amorphous InGaZnO4 with 6.9 OH per nm², F atom (in F4Mo; bonded to Mo; accepting an H bond from O; one of 2 alike) of the adsorbed product of the step O-H* + O-MoF5* → (O)2MoF4* + HF (earlier: MoF6 binds at O-H and loses F as HF), coverage 0.86 per nm²
functional: r²SCAN ΔSCF on r²SCAN+rVV10 geometries
remark: its lab check passed, but had no case like this; one small patch, and a learned potential made the glass; the surface is metastable, as it has a lower form; the product may have lower forms; less sure, as electrons probably drifted into a level that the hole pulls down
BE(F 1s) relative to E_vac of the surface prior to adsorption (single-line experimental calibration): 689.26 eV

RhCl(CO)2 on Al/Rh-terminated RhAl(110) with 4.0 preadsorbed C2H5 per nm², A = 1.01 nm²
functional: rev-vdW-DF2
d(Rh_ads–Al_surf), shortest: 2.47 angstrom
nearest-neighbor distance from adsorbate Rh to surface Rh: 2.80 angstrom
d(C_ads–Rh_surf), shortest: 2.01 angstrom
d(Cl_ads–Rh_surf), shortest: 2.47 angstrom
r_max(Rh–C), adsorbate-internal bonds: 2.01 angstrom
r_max(C–O), adsorbate-internal bonds: 1.19 angstrom

hydroxyl-terminated wurtzite ZnO(0001) with bridging OH at a surface density of 5.6 nm⁻², surface Zn atom (bonded to 3 O, and to N of the adsorbate; 1.1 Å below the adsorbate-free surface's top heavy atom) beside the adsorbed product of the step O-H* + In(NMe2)3 → O-In(NMe2)2* + HNMe2, adsorption density 0.92 nm⁻²
functional: PBEsol ΔSCF on r²SCAN+rVV10 geometries
remark: its lab check passed, but had no case like this; the slab has an unscreened polarization field; the slab's own field lowers the top's lines by roughly 0.2 eV against the substrate's; the product may have lower forms; less sure, as electrons probably drifted into a level that the hole pulls down
zinc 2p3/2 core-electron binding energy shift (ΔCEBE) from the same level in the substrate: 0.15 eV

amorphous phase of In-Ga-Zn-O with 1:4:1 cation stoichiometry, O atom (bonded to 1 In and 2 Ga; 3.01 Å from the defect) at an O vacancy holding two H (charge +2; as one H on metal and a hydroxyl; the missing O was bonded to 1 In, 1 Ga and 1 Zn; nearest metals Ga at 2.1 Å, Zn at 2.2 Å, In at 2.7 Å, Ga at 2.8 Å and Zn at 3.1 Å)
functional: HSE06 on r²SCAN geometries
remark: such values missed their lab check; a learned potential made the glass
¹⁷O quadrupole coupling C_Q (eQV_zz/h): 6.76 MHz